Relaxed structures from a DFT study of these cases, among others:
- the reaction CrCl2* + F* + HCl(g) → CrCl3* + HF(g) at a top Cr atom (originally bonded to 5 F) on CrF3(01-12) at its fivefold site
- the reaction CrCl3* → Cr vacancy + CrCl3(g) at a top Cr atom (originally bonded to 5 F) on CrF3(01-12) at its fivefold site
- the reaction Cr* + 3 F* → Cr vacancy + CrF3(g) at a top Cr atom (originally bonded to 5 F) on CrF3(01-12) at its fivefold site
- the reaction Cr* + 3 F* + 3 HCl(g) → Cr vacancy + CrCl3(g) + 3 HF(g) at a top Cr atom (originally bonded to 5 F) on CrF3(01-12) at its fivefold site
- the vacancy left by removing a top Cr atom (originally bonded to 5 F) and 3 F on CrF3(01-12) at its fivefold site
- the etch reaction CrF3(s) + 3 HCl(g) → CrCl3(g) + 3 HF(g) of bulk CrF3 (R-3c)
- the reaction CrCl2* + F* + SiCl4(g) → CrCl3* + SiFCl3(g) at a top Cr atom (originally bonded to 5 F) on CrF3(01-12) at its fivefold site
- the reaction Cr* + 3 F* + 3 SiCl4(g) → Cr vacancy + CrCl3(g) + 3 SiFCl3(g) at a top Cr atom (originally bonded to 5 F) on CrF3(01-12) at its fivefold site

They can include metastable forms and reference structures, such as a clean host or a free molecule. Learned potentials proposed many of the starting structures, and made any amorphous part.

A slab (Cl3Cr30F87), relaxed in r2SCAN+rVV10 with the first 35 atoms held:
120
Lattice="11.023 0 0 0.7029 11.5167 0 0 0 30" pbc="T T F"
F 10.505 0.51 6
F 6.237 2.813 6
F 1.968 5.116 6
F 8.722 7.419 6
F 4.454 9.723 6
F 7.786 0.97 7.193
F 1.768 1.295 7.165
F 3.517 3.273 7.193
F 8.522 3.598 7.165
F 10.272 5.576 7.193
F 4.253 5.902 7.165
F 6.003 7.88 7.193
F 11.008 8.205 7.165
F 1.734 10.183 7.193
F 6.739 10.508 7.166
Cr 0.154 0.328 7.63
Cr 6.909 2.632 7.63
Cr 2.64 4.935 7.63
Cr 9.395 7.238 7.63
Cr 5.126 9.542 7.63
Cr 3.521 1.508 7.804
Cr 10.276 3.811 7.804
Cr 6.007 6.115 7.804
Cr 1.739 8.418 7.804
Cr 8.493 10.721 7.804
F 5.362 1.619 8.185
F 10.344 1.972 8.191
F 1.093 3.922 8.186
F 6.075 4.276 8.191
F 7.848 6.226 8.186
F 1.807 6.579 8.191
F 3.579 8.529 8.186
F 8.561 8.882 8.191
F 10.333 10.832 8.186
F 4.292 11.186 8.191
F 0.859 0.178 9.47
F 3.045 1.987 9.514
F 7.643 2.463 9.451
F 9.826 4.282 9.531
F 3.284 4.821 9.543
F 5.508 6.567 9.519
F 10.107 7.069 9.48
F 1.268 8.841 9.534
F 5.831 9.368 9.468
F 7.974 11.193 9.498
F 7.764 7.391 10.742
F 9.569 9.374 10.733
F 4.614 0.177 10.768
F 9.539 0.502 10.754
F 0.381 2.512 10.758
F 5.296 2.785 10.753
F 7.125 4.79 10.768
F 3.48 9.683 10.823
F 1.02 5.132 10.869
F 2.842 7.096 10.906
Cr 0.362 0.664 11.221
Cr 7.142 2.923 11.189
Cr 9.6 7.532 11.219
Cr 5.34 9.844 11.205
Cr 3.761 1.801 11.309
Cr 10.529 4.096 11.345
Cr 6.244 6.392 11.29
Cr 1.934 8.699 11.344
Cr 8.722 10.994 11.265
Cr 2.856 5.242 11.35
F 2.198 0.811 11.713
F 7.128 1.095 11.725
F 8.968 3.063 11.704
F 7.164 9.991 11.727
F 0.996 10.316 11.663
F 2.876 3.403 11.808
F 4.72 5.363 11.756
F 9.613 5.714 11.778
F 11.403 7.704 11.792
F 5.371 8.019 11.752
F 10.902 1.253 12.991
F 6.59 3.409 12.969
F 6.972 6.326 13.048
F 9.058 8.022 13.029
F 4.801 10.323 12.999
F 9.391 10.775 12.99
F 4.408 1.657 13.065
F 11.231 3.964 13.093
F 2.373 5.656 13.217
F 2.499 8.498 13.16
F 2.164 10.957 13.747
F 4.589 6.636 14.01
F 8.873 4.149 14.072
F 8.214 1.607 14.197
F 7.033 11.115 14.235
F 11.211 8.965 14.395
F 2.134 1.877 14.498
F 4.035 4.067 14.466
F 10.554 6.217 14.51
Cr 7.356 3.206 14.627
F 6.284 8.549 14.592
Cr 0.569 0.822 14.71
Cr 5.456 10.249 14.707
Cr 6.299 6.644 14.825
Cr 9.678 7.864 14.75
Cr 2.05 9.406 14.812
Cr 8.857 11.308 14.807
Cr 10.582 4.294 14.944
Cr 3.987 2.187 14.951
Cr 3.204 5.708 14.965
F 10.701 11.43 15.142
F 6.585 4.81 15.187
F 5.886 2.276 15.29
F 3.902 9.4 15.294
F 4.053 0.304 15.372
F 10.706 2.399 15.352
F 8.144 6.934 15.396
F 8.866 9.44 15.357
Cl 1.945 7.48 16.027
Cl 1.599 4.474 16.074
F 1.837 10.876 16.064
F 7.642 0.292 16.434
F 9.648 4.527 16.452
F 3.677 2.537 16.655
Cl 4.867 6.357 16.688

A slab (Cl3Cr30F87), relaxed in r2SCAN+rVV10 with the first 35 atoms held:
120
Lattice="11.023 0 0 0.7029 11.5167 0 0 0 30" pbc="T T F"
F 10.505 0.51 6
F 6.237 2.813 6
F 1.968 5.116 6
F 8.722 7.419 6
F 4.454 9.723 6
F 7.786 0.97 7.193
F 1.768 1.295 7.165
F 3.517 3.273 7.193
F 8.522 3.598 7.165
F 10.272 5.576 7.193
F 4.253 5.902 7.165
F 6.003 7.88 7.193
F 11.008 8.205 7.165
F 1.734 10.183 7.193
F 6.739 10.508 7.166
Cr 0.154 0.328 7.63
Cr 6.909 2.632 7.63
Cr 2.64 4.935 7.63
Cr 9.395 7.238 7.63
Cr 5.126 9.542 7.63
Cr 3.521 1.508 7.804
Cr 10.276 3.811 7.804
Cr 6.007 6.115 7.804
Cr 1.739 8.418 7.804
Cr 8.493 10.721 7.804
F 5.362 1.619 8.185
F 10.344 1.972 8.191
F 1.093 3.922 8.186
F 6.075 4.276 8.191
F 7.848 6.226 8.186
F 1.807 6.579 8.191
F 3.579 8.529 8.186
F 8.561 8.882 8.191
F 10.333 10.832 8.186
F 4.292 11.186 8.191
F 0.874 0.171 9.478
F 3.014 1.966 9.522
F 7.6 2.476 9.481
F 9.815 4.255 9.536
F 3.333 4.768 9.462
F 5.51 6.591 9.507
F 10.092 7.094 9.488
F 1.232 8.894 9.512
F 5.841 9.387 9.476
F 7.998 11.179 9.517
F 2.831 7.124 10.731
F 4.607 0.198 10.771
F 9.563 0.477 10.767
F 0.378 2.489 10.826
F 5.266 2.791 10.774
F 7.106 4.79 10.804
F 0.99 5.08 10.778
F 7.765 7.409 10.775
F 9.589 9.401 10.784
F 3.496 9.717 10.756
Cr 0.38 0.629 11.217
Cr 7.111 2.932 11.238
Cr 9.607 7.552 11.248
Cr 5.338 9.863 11.207
Cr 3.73 1.815 11.292
Cr 10.516 4.101 11.342
Cr 2.837 5.272 11.287
Cr 6.223 6.408 11.279
Cr 1.965 8.698 11.279
Cr 8.724 11.008 11.3
F 8.963 3.029 11.687
F 2.195 0.797 11.796
F 7.115 1.097 11.751
F 2.877 3.398 11.812
F 4.7 5.433 11.781
F 9.619 5.719 11.753
F 11.433 7.729 11.767
F 5.338 8.04 11.754
F 7.156 10.02 11.766
F 1.09 10.329 11.771
F 2.353 5.774 12.925
F 10.906 1.094 13.037
F 6.496 3.317 13.035
F 6.857 6.281 13.048
F 2.645 8.634 13.048
F 4.772 10.395 13.007
F 4.384 1.601 13.096
F 9.098 8.027 13.051
F 9.392 10.881 13.051
F 11.154 3.993 13.172
F 8.708 4.307 13.779
F 8.205 1.726 14.343
F 6.302 8.599 14.302
F 7.008 11.199 14.289
F 10.382 6.164 14.492
F 11.309 8.757 14.463
F 2.114 10.81 14.603
F 2.11 1.877 14.694
Cr 7.359 3.385 14.725
Cr 5.46 10.228 14.695
Cr 0.477 0.912 14.754
Cr 4.033 2.176 14.828
F 3.795 3.908 14.782
Cr 6.292 6.748 14.834
Cr 10.265 4.304 14.872
Cr 9.657 7.876 14.864
Cr 2.149 8.89 14.859
Cr 8.839 11.39 14.874
F 6.367 4.916 15.234
F 2.161 7.039 15.175
F 10.603 2.459 15.269
F 3.992 9.207 15.293
F 8.832 9.515 15.303
F 10.724 11.457 15.343
F 4.06 0.292 15.441
F 5.838 2.377 15.41
F 8.055 6.949 15.355
F 8.734 3.94 16.076
F 5.35 7.103 16.284
F 7.598 0.286 16.516
Cl 0.896 4.663 16.539
F 1.823 8.832 16.744
Cr 1.389 6.919 16.953
Cl 10.251 7.562 17.108
Cl 1.852 6.701 19.053

A slab (Cl3Cr30F87), relaxed in r2SCAN+rVV10 with the first 35 atoms held:
120
Lattice="11.023 0 0 0.7029 11.5167 0 0 0 30" pbc="T T F"
F 10.505 0.51 6
F 6.237 2.813 6
F 1.968 5.116 6
F 8.722 7.419 6
F 4.454 9.723 6
F 7.786 0.97 7.193
F 1.768 1.295 7.165
F 3.517 3.273 7.193
F 8.522 3.598 7.165
F 10.272 5.576 7.193
F 4.253 5.902 7.165
F 6.003 7.88 7.193
F 11.008 8.205 7.165
F 1.734 10.183 7.193
F 6.739 10.508 7.166
Cr 0.154 0.328 7.63
Cr 6.909 2.632 7.63
Cr 2.64 4.935 7.63
Cr 9.395 7.238 7.63
Cr 5.126 9.542 7.63
Cr 3.521 1.508 7.804
Cr 10.276 3.811 7.804
Cr 6.007 6.115 7.804
Cr 1.739 8.418 7.804
Cr 8.493 10.721 7.804
F 5.362 1.619 8.185
F 10.344 1.972 8.191
F 1.093 3.922 8.186
F 6.075 4.276 8.191
F 7.848 6.226 8.186
F 1.807 6.579 8.191
F 3.579 8.529 8.186
F 8.561 8.882 8.191
F 10.333 10.832 8.186
F 4.292 11.186 8.191
F 0.888 0.151 9.458
F 3.045 1.957 9.527
F 7.588 2.475 9.48
F 9.768 4.294 9.499
F 3.313 4.811 9.51
F 5.538 6.562 9.529
F 10.113 7.085 9.471
F 1.277 8.864 9.533
F 5.82 9.393 9.492
F 7.986 11.182 9.509
F 9.562 0.481 10.732
F 0.362 2.485 10.725
F 4.63 0.188 10.801
F 5.265 2.794 10.806
F 7.119 4.785 10.829
F 0.996 5.107 10.765
F 7.774 7.394 10.77
F 9.597 9.395 10.757
F 3.506 9.705 10.832
F 2.838 7.093 10.857
Cr 0.378 0.634 11.189
Cr 7.114 2.927 11.248
Cr 9.616 7.547 11.214
Cr 5.357 9.855 11.249
Cr 3.746 1.787 11.32
Cr 10.502 4.086 11.259
Cr 2.824 5.24 11.291
Cr 6.246 6.398 11.337
Cr 1.967 8.706 11.345
Cr 8.732 11.007 11.284
F 8.979 3.015 11.648
F 2.798 3.378 11.713
F 4.678 5.381 11.74
F 9.639 5.716 11.72
F 1.063 10.332 11.741
F 2.192 0.788 11.759
F 7.125 1.091 11.751
F 11.427 7.708 11.774
F 5.367 8.033 11.762
F 7.185 10.005 11.768
F 10.921 1.169 12.977
F 6.544 3.36 13.037
F 11.194 3.924 13.022
F 9.108 8.046 13.026
F 9.425 10.869 13.014
F 4.382 1.568 13.112
F 2.169 5.661 13.097
F 6.953 6.357 13.082
F 2.586 8.561 13.114
F 4.853 10.356 13.071
F 8.759 4.343 13.722
F 3.793 3.913 13.974
F 2.241 10.922 14.144
F 8.244 1.749 14.299
Cl 4.376 6.737 14.304
F 11.37 8.896 14.336
F 7.08 11.266 14.318
F 10.516 6.176 14.43
F 6.472 8.743 14.491
F 2.165 1.941 14.596
Cr 0.566 0.915 14.674
Cr 7.445 3.429 14.718
Cr 10.36 4.264 14.715
Cr 9.805 7.924 14.722
Cr 5.524 10.337 14.79
Cr 8.925 11.414 14.849
Cr 4.051 2.29 14.876
Cr 2.765 5.254 14.902
Cr 6.514 6.855 14.994
Cr 2.155 9.17 14.956
F 10.634 2.433 15.203
F 10.806 11.467 15.219
F 5.889 2.467 15.348
F 6.563 4.98 15.31
F 9.026 9.522 15.319
F 1.104 4.402 15.398
F 4.014 9.441 15.444
F 4.138 0.455 15.517
F 8.385 6.984 15.451
F 8.908 3.984 16.018
Cl 1.888 7.098 16.103
F 1.66 10.03 16.445
F 7.736 0.322 16.5
Cl 3.602 3.827 16.661
F 6.09 7.288 16.66

A slab (Cl3Cr30F87), relaxed in r2SCAN+rVV10 with the first 35 atoms held:
120
Lattice="11.023 0 0 0.7029 11.5167 0 0 0 30" pbc="T T F"
F 10.505 0.51 6
F 6.237 2.813 6
F 1.968 5.116 6
F 8.722 7.419 6
F 4.454 9.723 6
F 7.786 0.97 7.193
F 1.768 1.295 7.165
F 3.517 3.273 7.193
F 8.522 3.598 7.165
F 10.272 5.576 7.193
F 4.253 5.902 7.165
F 6.003 7.88 7.193
F 11.008 8.205 7.165
F 1.734 10.183 7.193
F 6.739 10.508 7.166
Cr 0.154 0.328 7.63
Cr 6.909 2.632 7.63
Cr 2.64 4.935 7.63
Cr 9.395 7.238 7.63
Cr 5.126 9.542 7.63
Cr 3.521 1.508 7.804
Cr 10.276 3.811 7.804
Cr 6.007 6.115 7.804
Cr 1.739 8.418 7.804
Cr 8.493 10.721 7.804
F 5.362 1.619 8.185
F 10.344 1.972 8.191
F 1.093 3.922 8.186
F 6.075 4.276 8.191
F 7.848 6.226 8.186
F 1.807 6.579 8.191
F 3.579 8.529 8.186
F 8.561 8.882 8.191
F 10.333 10.832 8.186
F 4.292 11.186 8.191
F 0.869 0.172 9.461
F 3.055 1.985 9.52
F 7.614 2.476 9.459
F 9.831 4.287 9.53
F 3.28 4.821 9.547
F 5.506 6.558 9.52
F 10.111 7.074 9.473
F 1.267 8.844 9.533
F 5.826 9.372 9.471
F 7.97 11.193 9.495
F 9.547 0.49 10.745
F 7.759 7.389 10.738
F 9.568 9.375 10.73
F 4.62 0.187 10.77
F 0.396 2.514 10.759
F 5.288 2.798 10.771
F 7.121 4.792 10.817
F 3.475 9.687 10.829
F 1.015 5.128 10.867
F 2.833 7.092 10.897
Cr 0.37 0.658 11.207
Cr 7.131 2.919 11.223
Cr 9.596 7.535 11.208
Cr 5.338 9.855 11.208
Cr 3.765 1.805 11.325
Cr 10.524 4.09 11.329
Cr 6.232 6.402 11.294
Cr 1.932 8.697 11.341
Cr 8.72 10.997 11.26
Cr 2.85 5.241 11.351
F 8.992 3.012 11.642
F 2.201 0.806 11.711
F 7.123 1.083 11.728
F 5.353 8.03 11.747
F 7.162 9.989 11.732
F 0.995 10.314 11.662
F 2.868 3.404 11.823
F 4.706 5.379 11.772
F 9.623 5.717 11.755
F 11.398 7.703 11.79
F 10.944 1.247 12.979
F 6.583 3.326 13.005
F 9.048 8.004 13.024
F 4.809 10.348 13.003
F 9.387 10.792 12.983
F 4.411 1.653 13.085
F 11.235 3.993 13.117
F 6.933 6.386 13.057
F 2.331 5.663 13.214
F 2.491 8.474 13.159
F 2.2 10.921 13.734
F 8.844 4.241 13.764
F 4.511 6.654 14.031
F 8.278 1.663 14.227
F 7.04 11.162 14.257
F 11.201 8.913 14.393
F 2.188 1.84 14.534
F 3.98 4.081 14.457
F 10.394 6.14 14.649
F 6.252 8.588 14.574
Cr 0.615 0.784 14.687
Cr 7.475 3.308 14.683
Cr 5.458 10.294 14.714
Cr 10.4 4.183 14.847
Cr 6.232 6.686 14.824
Cr 9.626 7.874 14.757
Cr 2.049 9.38 14.807
Cr 8.879 11.358 14.801
Cr 4.057 2.219 14.981
Cr 3.133 5.696 14.968
F 6.541 4.874 15.111
F 10.738 11.394 15.094
F 10.705 2.347 15.278
F 3.898 9.423 15.288
F 8.859 9.471 15.329
F 4.117 0.344 15.448
F 5.956 2.376 15.359
F 8.075 6.986 15.426
Cl 1.415 4.452 16.035
Cl 1.916 7.47 16.05
F 8.876 3.856 16.055
F 1.853 10.859 16.053
F 7.705 0.288 16.452
F 3.685 2.635 16.658
Cl 4.812 6.335 16.695

A slab (Cl3Cr30F87), relaxed in r2SCAN+rVV10 with the first 35 atoms held:
120
Lattice="11.023 0 0 0.7029 11.5167 0 0 0 30" pbc="T T F"
F 10.505 0.51 6
F 6.237 2.813 6
F 1.968 5.116 6
F 8.722 7.419 6
F 4.454 9.723 6
F 7.786 0.97 7.193
F 1.768 1.295 7.165
F 3.517 3.273 7.193
F 8.522 3.598 7.165
F 10.272 5.576 7.193
F 4.253 5.902 7.165
F 6.003 7.88 7.193
F 11.008 8.205 7.165
F 1.734 10.183 7.193
F 6.739 10.508 7.166
Cr 0.154 0.328 7.63
Cr 6.909 2.632 7.63
Cr 2.64 4.935 7.63
Cr 9.395 7.238 7.63
Cr 5.126 9.542 7.63
Cr 3.521 1.508 7.804
Cr 10.276 3.811 7.804
Cr 6.007 6.115 7.804
Cr 1.739 8.418 7.804
Cr 8.493 10.721 7.804
F 5.362 1.619 8.185
F 10.344 1.972 8.191
F 1.093 3.922 8.186
F 6.075 4.276 8.191
F 7.848 6.226 8.186
F 1.807 6.579 8.191
F 3.579 8.529 8.186
F 8.561 8.882 8.191
F 10.333 10.832 8.186
F 4.292 11.186 8.191
F 0.827 0.143 9.478
F 3.06 1.995 9.509
F 7.609 2.482 9.492
F 9.719 4.288 9.49
F 3.336 4.827 9.515
F 5.518 6.571 9.522
F 10.102 7.082 9.476
F 1.264 8.868 9.53
F 5.829 9.379 9.468
F 8.03 11.174 9.529
F 0.327 2.457 10.68
F 0.998 5.094 10.678
F 4.679 0.198 10.814
F 9.543 0.492 10.76
F 5.29 2.802 10.795
F 7.082 4.777 10.803
F 2.838 7.103 10.841
F 7.79 7.347 10.82
F 9.634 9.383 10.818
F 3.521 9.706 10.767
Cr 0.353 0.633 11.237
Cr 10.512 4.075 11.22
Cr 5.365 9.845 11.23
Cr 3.76 1.797 11.291
Cr 7.135 2.931 11.255
Cr 2.799 5.252 11.286
Cr 6.216 6.387 11.31
Cr 9.648 7.519 11.251
Cr 1.989 8.728 11.319
Cr 8.753 10.992 11.314
F 2.23 0.711 11.563
F 2.837 3.4 11.729
F 7.222 9.914 11.652
F 7.168 1.1 11.759
F 8.963 3.109 11.774
F 4.631 5.442 11.839
F 9.671 5.684 11.757
F 11.479 7.699 11.768
F 5.352 8.013 11.766
F 1.084 10.328 11.788
F 0.357 3.809 12.851
F 10.759 1.086 13.035
F 4.883 10.295 13.032
F 4.39 1.782 13.096
F 6.559 3.371 13.056
F 2.13 5.66 13.089
F 6.855 6.219 13.068
F 9.256 7.934 13.07
F 2.716 8.66 13.068
F 9.508 10.945 13.083
F 1.98 1.582 13.726
F 7.176 11.117 13.779
F 6.618 8.595 14.273
Cr 1.122 4.581 14.393
F 10.761 5.94 14.356
F 2.837 3.72 14.55
F 0.555 8.578 14.517
F 1.909 10.865 14.614
Cr 5.802 10.253 14.71
Cr 0.513 1.135 14.788
Cr 3.465 1.951 14.795
Cr 9.958 7.636 14.822
Cr 8.752 11.185 14.837
F 7.616 1.522 14.881
Cr 6.865 3.278 14.883
F 8.491 3.967 14.906
Cr 6.504 6.797 14.892
Cr 2.377 9.044 14.923
F 0.189 3.015 15.138
F 4.132 0.251 15.238
F 9.213 9.36 15.218
F 6.109 4.978 15.275
F 8.315 6.756 15.268
F 2.638 7.207 15.283
F 4.235 9.306 15.299
F 9.843 0.318 15.478
F 5.125 2.599 15.51
F 2.013 1.509 16.077
F 7.214 10.705 16.062
F 1.54 5.147 16.177
F 5.76 7.301 16.408
Cr 1.742 6.87 16.991
Cl 10.524 7.204 17.041
Cl 2.066 9.173 17.237
Cl 1.995 6.228 19.039

A slab (Cl3Cr30F87), relaxed in r2SCAN+rVV10 with the first 35 atoms held:
120
Lattice="11.023 0 0 0.7029 11.5167 0 0 0 30" pbc="T T F"
F 10.505 0.51 6
F 6.237 2.813 6
F 1.968 5.116 6
F 8.722 7.419 6
F 4.454 9.723 6
F 7.786 0.97 7.193
F 1.768 1.295 7.165
F 3.517 3.273 7.193
F 8.522 3.598 7.165
F 10.272 5.576 7.193
F 4.253 5.902 7.165
F 6.003 7.88 7.193
F 11.008 8.205 7.165
F 1.734 10.183 7.193
F 6.739 10.508 7.166
Cr 0.154 0.328 7.63
Cr 6.909 2.632 7.63
Cr 2.64 4.935 7.63
Cr 9.395 7.238 7.63
Cr 5.126 9.542 7.63
Cr 3.521 1.508 7.804
Cr 10.276 3.811 7.804
Cr 6.007 6.115 7.804
Cr 1.739 8.418 7.804
Cr 8.493 10.721 7.804
F 5.362 1.619 8.185
F 10.344 1.972 8.191
F 1.093 3.922 8.186
F 6.075 4.276 8.191
F 7.848 6.226 8.186
F 1.807 6.579 8.191
F 3.579 8.529 8.186
F 8.561 8.882 8.191
F 10.333 10.832 8.186
F 4.292 11.186 8.191
F 0.883 0.167 9.473
F 3.017 1.967 9.524
F 7.599 2.476 9.479
F 9.809 4.262 9.53
F 3.325 4.775 9.472
F 5.511 6.584 9.512
F 10.098 7.092 9.481
F 1.241 8.894 9.516
F 5.839 9.385 9.478
F 7.996 11.181 9.516
F 2.835 7.123 10.742
F 4.606 0.198 10.771
F 9.564 0.475 10.758
F 0.379 2.489 10.802
F 5.266 2.791 10.773
F 7.101 4.787 10.81
F 0.991 5.082 10.779
F 7.763 7.407 10.767
F 9.59 9.402 10.771
F 3.497 9.714 10.773
Cr 0.381 0.632 11.206
Cr 7.111 2.928 11.237
Cr 9.604 7.553 11.235
Cr 5.341 9.862 11.21
Cr 3.733 1.816 11.293
Cr 10.516 4.099 11.326
Cr 2.834 5.275 11.303
Cr 6.224 6.408 11.287
Cr 1.965 8.693 11.292
Cr 8.727 11.007 11.297
F 8.967 3.021 11.671
F 9.613 5.718 11.733
F 2.193 0.803 11.793
F 7.117 1.094 11.751
F 2.881 3.4 11.819
F 4.699 5.437 11.793
F 11.427 7.724 11.767
F 5.344 8.041 11.761
F 7.16 10.02 11.764
F 1.092 10.332 11.772
F 2.342 5.768 12.947
F 10.894 1.135 13.011
F 6.496 3.311 13.035
F 9.074 8.054 13.028
F 4.799 10.394 13.015
F 9.401 10.879 13.046
F 4.396 1.601 13.094
F 11.161 3.977 13.149
F 6.869 6.291 13.057
F 2.648 8.591 13.063
F 8.706 4.3 13.749
F 8.217 1.721 14.343
F 6.353 8.614 14.321
F 7.042 11.188 14.331
F 10.403 6.16 14.366
F 11.324 8.835 14.351
F 2.169 10.878 14.444
Cr 0.507 0.955 14.711
F 2.132 1.929 14.676
Cr 7.371 3.384 14.719
Cr 5.479 10.23 14.706
Cr 4.056 2.191 14.823
F 3.835 3.924 14.789
Cr 10.265 4.32 14.835
Cr 9.73 7.877 14.794
Cr 6.381 6.769 14.866
Cr 2.131 8.992 14.85
Cr 8.885 11.381 14.882
F 6.403 4.93 15.24
F 10.622 2.481 15.265
F 2.052 7.171 15.334
F 3.994 9.218 15.278
F 8.933 9.506 15.333
F 10.779 11.473 15.309
F 4.065 0.3 15.433
F 5.858 2.379 15.418
F 8.156 6.948 15.374
F 8.745 3.954 16.053
F 5.49 7.158 16.339
F 7.678 0.286 16.532
Cl 0.819 4.724 16.54
F 10.457 7.517 16.537
Cr 1.172 6.987 17.047
Cl 1.682 9.307 17.123
Cl 1.483 6.614 19.15
